DFT results

formula	symmetry	system	functional	remark	Cu 2p BE shift vs. pristine crystal [eV]	initial-state contribution to the Cu 2p core-level shift relative to the perfect crystal [eV]	screening contribution to the Cu 2p binding-energy shift with respect to the pristine crystal [eV]
Cu$_{2}$O	Pn$\bar{3}$m	(Zn$_{\mathrm{Cu}}$–V$_{\mathrm{Cu}}$) defect complex, charge 0, atom: Cu with 2 O at 1.85 to 1.86 Å, 2.7 Å from the defect	r²SCAN ΔSCF	such values missed their lab check, which had only other elements	0.15	0.15	0.00